Computed values

[harmonic transition-state theory on r2SCAN+rVV10//rev-vdW-DF2] reaction Ni(dmap)2* → Ni(CH3N(CH3)CH2C(CH3)O)(dmap)* + H* on Al-terminated NiAl(100), dmap: 1-dimethylamino-2-propoxide (remark: the same calculation in rev-vdW-DF2 missed its lab check on barriers; close to its periodic image, so may depend on the cell's size; the barrier may be too low, as DFT didn't follow the whole path): log10 of the reverse rate coefficient in s⁻¹ per surface site at 300 °C, for unit coverages of the reacting species = 6.2
[harmonic transition-state theory on RPBE//rev-vdW-DF2] reaction Ru(tmm)(CO)3* → Ru(CH2C(CH)CH2)(CO)3* + H* on Al/Ru-terminated RuAl(110), tmm: trimethylenemethane (remark: a ligand is bound by another atom than usual): log10 of the reverse rate coefficient in s⁻¹ per surface site at 300 °C, for unit coverages of the reacting species = 1.3
[harmonic transition-state theory on RPBE//rev-vdW-DF2] HCOOH* → HCOO* + H* on Rh(211) already carrying 5.6 × 10¹⁴ Cl adatoms/cm², 1.07 nm² cell: log10 of the reverse rate coefficient in s⁻¹ per surface site at 300 °C, for unit coverages of the reacting species = 9.4
[harmonic transition-state theory on optB88-vdW//rev-vdW-DF2] reaction HI* + O* → OH* + I* on Co/Si-terminated CoSi₂(110) (remark: the same calculation in rev-vdW-DF2 missed its lab check on barriers): log10 of the reverse rate coefficient in s⁻¹ per surface site at 300 °C, for unit coverages of the reacting species = 8.8
[harmonic transition-state theory on r2SCAN+rVV10//rev-vdW-DF2] O₂ dissociation (O₂* → 2 O*) on Ir(111) with 3.1 preadsorbed acac ligands per nm², 1.61 nm² cell, acac: acetylacetonate (remark: the same calculation in rev-vdW-DF2 missed its lab check on clean surfaces' barriers; the layer rearranges into a lower form than its reference; the layer has a lower arrangement that the search missed; counts from the reactant's rearranged layer; the search may have missed a lower arrangement of the layer): log10 of the reverse rate coefficient in s⁻¹ per surface site at 300 °C, for unit coverages of the reacting species = -9.2
[harmonic transition-state theory on r2SCAN+rVV10//rev-vdW-DF2] dissociation step Si₂H₆(ad) → 2 SiH₃(ad) on Ru(0001) initially covered with 2.5 × 10¹⁴ acac per cm², 1.59 nm² cell, acac: acetylacetonate (remark: the same calculation in rev-vdW-DF2 missed its lab check on clean surfaces' barriers): log10 of the reverse rate coefficient in s⁻¹ per surface site at 300 °C, for unit coverages of the reacting species = 5.2
[harmonic transition-state theory on optB88-vdW//rev-vdW-DF2] reaction Co(iPr-amd)2* → Co(iPr-amd)* + iPr-amd* on Co/Si-terminated CoSi(100), iPr-amd: N,N'-diisopropylacetamidinate (remark: the same calculation in rev-vdW-DF2 missed its lab check on barriers; close to its periodic image, so may depend on the cell's size; no saddle was found on the path): log10 of the reverse rate coefficient in s⁻¹ per surface site at 300 °C, for unit coverages of the reacting species = 5.3
[harmonic transition-state theory on rev-vdW-DF2] the reaction MoCp(CO)2(NO)* + H* → Mo(CO)2(NO)* + CpH* on Mo(111) (remark: this method missed its lab check on barriers; the saddle is only one stage's, and another may be higher; DFT didn't follow the whole path): log10 of the reverse rate coefficient in s⁻¹ per surface site at 300 °C, for unit coverages of the reacting species = 4.5
[harmonic transition-state theory on rev-vdW-DF2] SiH₃CH₃* dissociation to SiH₂CH₃* + H* on the Ru/Si termination of CsCl-type RuSi(110), Si-precovered at 14.4 nm⁻², 0.97 nm² cell (remark: this method missed its lab check on clean surfaces' barriers; the surface itself rearranges): log10 of the reverse rate coefficient in s⁻¹ per surface site at 300 °C, for unit coverages of the reacting species = 2.8
[harmonic transition-state theory on rev-vdW-DF2] surface reaction Ta(NH₂)F₅(a) → Ta(NH₂)F₄(a) + F(a) on the N termination of ε-TaN(10-11) (remark: this method missed its lab check on barriers): log10 of the reverse rate coefficient in s⁻¹ per surface site at 300 °C, for unit coverages of the reacting species = -2.0
[harmonic transition-state theory on optB88-vdW//rev-vdW-DF2] elementary step *CH₃NC(CH₃)N → *CH₃CNCH₃ + *N over Sc/Si-terminated ScSi(010) (lattice parameters ordered c < a < b) (remark: the same calculation in rev-vdW-DF2 missed its lab check on barriers): log10 of the reverse rate coefficient in s⁻¹ per surface site at 300 °C, for unit coverages of the reacting species = 7.3
[harmonic transition-state theory on RPBE//rev-vdW-DF2] the reaction Al(CH3CH(CH2)CH3)3I* + ZrI3* → Al(CH3CH(CH2)CH3)2I* + Zr(CH3CH(CH2)CH3)I3* on Al-terminated D023-ZrAl3(110): log10 of the reverse rate coefficient in s⁻¹ per surface site at 300 °C, for unit coverages of the reacting species = -2.2
[harmonic transition-state theory on RPBE//rev-vdW-DF2] reaction Pt(CH3)2(cod)* → Pt(CH2)(CH3)(cod)* + H* on Pt(111), cod: 1,5-cyclooctadiene (remark: an adsorbate's ring lies on the surface, and has nearly left its metal; it probably has a faster way to split): log10 of the reverse rate coefficient in s⁻¹ per surface site at 300 °C, for unit coverages of the reacting species = 6.8
[harmonic transition-state theory on r2SCAN+rVV10//rev-vdW-DF2] the reaction NiCl2* → NiCl* + Cl* on Ni-terminated δ-Ni2Si(100) (axes b < a < c) precovered with 5.7 Cl per nm², 1.05 nm² cell (remark: the same calculation in rev-vdW-DF2 missed its lab check on clean surfaces' barriers; an adsorbed state may be short-lived; the saddle has no imaginary mode on a rigid slab): log10 of the reverse rate coefficient in s⁻¹ per surface site at 300 °C, for unit coverages of the reacting species = 4.7
[harmonic transition-state theory on RPBE//rev-vdW-DF2] cleavage of adsorbed CH₃ to adsorbed CH₂ plus adsorbed H on Al/Co-terminated CoAl(110) precovered to 7.7 CH₃ per nm², 0.91 nm² cell: log10 of the reverse rate coefficient in s⁻¹ per surface site at 300 °C, for unit coverages of the reacting species = 9.8
[harmonic transition-state theory on optB88-vdW//rev-vdW-DF2] SiI₂OCH(CH₂N(CH₃)₂)(CH₃)* → SiIOCH(CH₂N(CH₃)₂)(CH₃)* + I* step on NiSi(010) (Ni/Si termination, axes b < a < c) (remark: the same calculation in rev-vdW-DF2 missed its lab check on barriers; the surface itself rearranges; a lower minimum than the products' lies just after the saddle): log10 of the reverse rate coefficient in s⁻¹ per surface site at 300 °C, for unit coverages of the reacting species = 7.0
[harmonic transition-state theory on RPBE//rev-vdW-DF2] dissociation of adsorbed SiBrCl₃ into adsorbed SiBrCl₂ and adsorbed Cl on the Si-terminated (021) surface of ZrSi₂ (c < a < b setting) (remark: DFT didn't follow the whole path): log10 of the reverse rate coefficient in s⁻¹ per surface site at 300 °C, for unit coverages of the reacting species = -2.8, log10 of the probability of reaction per surface impingement from the gas at 300 °C = -12.2
[harmonic transition-state theory on r2SCAN+rVV10//rev-vdW-DF2] reaction Si2H6* → SiH3SiH2* + H* on Si-terminated MnP-type RhSi(011) (axes b < a < c) precovered with 4.4 CH2CHCH2 per nm², 1.58 nm² cell (remark: the same calculation in rev-vdW-DF2 missed its lab check on clean surfaces' barriers; the layer rearranges into a higher form than its reference, and a lower one may exist; the barrier may be too high, as the path starts above the reactants' lowest state; the saddle is mainly another motion than the bond's breaking): log10 of the reverse rate coefficient in s⁻¹ per surface site at 300 °C, for unit coverages of the reacting species = -7.2
[harmonic transition-state theory on optB88-vdW//rev-vdW-DF2] decomposition of SiBr₂I₂* into SiBrI₂* and Br* over Si/Ti-terminated TiSi₂(131) in the C54 phase (lattice constants ordered a < b < c) (remark: the same calculation in rev-vdW-DF2 missed its lab check on barriers; it probably has a faster way to split; an earlier saddle may be higher; a reactant or product has no intact minimum): log10 of the reverse rate coefficient in s⁻¹ per surface site at 300 °C, for unit coverages of the reacting species = 0.3
[harmonic transition-state theory on optB88-vdW//rev-vdW-DF2] elementary step SiH₃Cl* → SiH₂Cl* + H* on the Si-terminated (10-12) surface of NbSi₂ at a preadsorbed Si coverage of 13.7 nm⁻², 1.53 nm² cell (remark: the same calculation in rev-vdW-DF2 missed its lab check on clean surfaces' barriers; the surface itself rearranges; the layer has a lower arrangement that the search missed): log10 of the reverse rate coefficient in s⁻¹ per surface site at 300 °C, for unit coverages of the reacting species = -1.2
[harmonic transition-state theory on RPBE//rev-vdW-DF2] the reaction SiH2I2* → SiH2I* + I* on Si-terminated NiSi2(111) precovered with 8.7 Cl per nm², 1.15 nm² cell (remark: the surface itself rearranges; the layer rearranges into a higher form than its reference, and a lower one may exist; an adsorbed state may be short-lived; the barrier may be too high, as the path starts above the reactants' lowest state): log10 of the reverse rate coefficient in s⁻¹ per surface site at 300 °C, for unit coverages of the reacting species = 3.9
[harmonic transition-state theory on optB88-vdW//rev-vdW-DF2] reaction Al(CH3CH(CH2)CH3)3Cl* + Cu* → Al(CH3CH(CH2)CH3)2Cl* + Cu(CH3CH(CH2)CH3)* on Al/Cu-terminated θ-CuAl2(101) (remark: the same calculation in rev-vdW-DF2 missed its lab check on barriers; a bond is so stretched that an adsorbate may be little more than its pieces; only an estimate, as no saddle converged): log10 of the reverse rate coefficient in s⁻¹ per surface site at 300 °C, for unit coverages of the reacting species = 3.4
[harmonic transition-state theory on r2SCAN+rVV10//rev-vdW-DF2] reaction Mo(C6H6)2* → Mo(cyclo[CCHCHCHCHCH])(C6H6)* + H* on Mo/N-terminated β-Mo2N(001) (remark: the same calculation in rev-vdW-DF2 missed its lab check on barriers; an adsorbate's ring lies on the surface, and has nearly left its metal): log10 of the reverse rate coefficient in s⁻¹ per surface site at 300 °C, for unit coverages of the reacting species = -18.3
[harmonic transition-state theory on optB88-vdW//rev-vdW-DF2] surface reaction AlH(CH₃)₂(a) → AlH(CH₃)(a) + CH₃(a) on Al-terminated Al₃Ta(110) with I preadsorbed at 5.7 atoms nm⁻², 1.4 nm² cell (remark: the same calculation in rev-vdW-DF2 missed its lab check on clean surfaces' barriers; the layer rearranges into a higher form than its reference, and a lower one may exist; an adsorbed state may be short-lived; only an estimate, as no saddle converged; further bonds break past the saddle): log10 of the reverse rate coefficient in s⁻¹ per surface site at 300 °C, for unit coverages of the reacting species = 11.1